First-principles data

DFT-LDA predicts that trigonal CdZnO<sub>2</sub> (space group P3m1) (remark: doubtful: it includes the strain energy of another functional's geometry) has an energy relative to the Cm (form 1) structure of 16.21 meV/atom.